Computed values

HfZr27Te26 (Amm2), (100) surface
functional: r²SCAN
surface energy per unit area: 1.32 J/m²

CaZn2Sb2 (P-3m1), (10-12) surface
functional: r²SCAN
surface energy per unit area: 0.48 J/m²

RaPbCl2F2 (111) surface (P4mm, no. 99)
functional: r²SCAN
surface energy per unit area: 0.32 J/m²

GeC6P2H18Cl4 (P21/c), (101) surface
functional: r2SCAN+rVV10
surface energy per unit area: 0.15 J/m²

Li3PdCu3 (P63/m), (0001) surface
functional: r²SCAN
surface energy per unit area: 1.01 J/m²

CeIrZn2 (170) surface (Cmcm, no. 63)
functional: r²SCAN
surface energy per unit area: 1.40 J/m²

CeCu3Mn4O12 (310) surface (Im-3, no. 204)
functional: r²SCAN
surface energy per unit area: 1.44 J/m²

Ca7Ga3N2 (100) surface (Cmmm, no. 65)
functional: r2SCAN+rVV10
surface energy per unit area: 0.81 J/m²